First-principles data

Crystal, Symmetry, System, Functional, Remark, Result
Nb-Co-Ag compound NbCoAg, P6_3/mmc, -, GGA-PBEsol, without LO-TO splitting, highest optical phonon frequency at Γ 241 cm⁻¹
SrCdAsI, R-3m, +2% (0001) biaxial strain, CAM-B3LYP, "doubtful: the k-mesh, or the interpolation on it, may be too coarse", calculated energy gap 4.06 eV
ordered K0.5Na0.5CaIBr2, Amm2, -, GGA-PBEsol, -, electron effective mass 0.34 m_0
Ca-La-Pd-Zn compound CaLaPdZn2, C2, -, HISS, -, DOS within ~0.4 eV of E_F 0.499 states/eV per atom; enthalpy of mixing ΔH_mix from the Immm end members Ca2PdZn2 and La2PdZn2 8.325 meV per atom